Compound & Space group & Case & Functional & Cell volume per atom [Å³/atom] \\
\hline
rhombohedral La₂ScAlO₆ & R3̄ & - & WC & 11.9 \\
tetragonal ZrAlFe₂Ir₂Ga₂ & P4̄m2 & - & r²SCAN & 13.8 \\
hexagonal MgAu₅ & P6̄2m & - & GGA-PBEsol & 17.0 \\
tetragonal ZrTlAl₂ & P4/mmm & - & HSE06 & 19.3 \\
rhombohedral Li₄ZnP₂ & R3̄m & - & r²SCAN & 18.0 \\
Ni6Cu5Al & Immm & - & GGA-PBEsol & 10.9 \\
orthorhombic CdSnO₂ & Pmn2₁ & uniaxial [010] strain of +1.5% & rev-vdW-DF2 & 15.9 \\
rhombohedral In₆GaP₇ & R3 & - & GAM & 25.5 \\